## orthorhombic diantimony triselenide
r2SCAN+D4 results
total magnetic moment per atom: 0.00 μ_B/atom

## Nb2CoRhB2 (Pmc21)
r2SCAN results
total magnetic moment per atom: 0.00 μ_B/atom

## Ni4Mn5F18 (P321)
r2SCAN+U results
total magnetic moment per atom: 0.63 μ_B/atom

## BiHgF5 (P3m1)
r2SCAN results
total magnetic moment per atom: 0.00 μ_B/atom